Computed values

polar Pca2₁ HfO₂ with cation-site fractions of 3.12% In and 3.12% Ta (0 GPa, Hf₃₀InTaO₆₄ quasirandom supercell, single configuration, single domain, 1-axis on the long axis, 3-axis on the polarization vector as defined from cubic fluorite) was studied in DFT (r2SCAN) (remark: not checked against measurements), where its second-order elastic constant C44 equals 96 GPa, its second-order elastic constant C55 equals 91 GPa and its second-order elastic constant C66 equals 134 GPa. polar Pca2₁ HfO₂ with cation-site fractions of 12.5% In and 12.5% Ta (0 GPa, Hf₂₄In₄Ta₄O₆₄ quasirandom supercell, single configuration, single domain, 1-axis on the long axis, 3-axis on the polarization vector as defined from cubic fluorite) was studied in DFT (r2SCAN) (remark: not checked against measurements), where its second-order elastic constant C44 equals 91 GPa, its second-order elastic constant C55 equals 81 GPa and its second-order elastic constant C66 equals 124 GPa.